Computed values

monoclinic W<sub>6</sub>C<sub>5</sub> (C2/m) by DFT-PBE => calculated band gap 0.00 eV
LaYAl2O6 (P4/mmm), +3% biaxial strain in the (001) plane by PW91 => energy relative to the unstrained cell 20.47 meV/atom, mean in-plane stress, positive in tension 10.06 GPa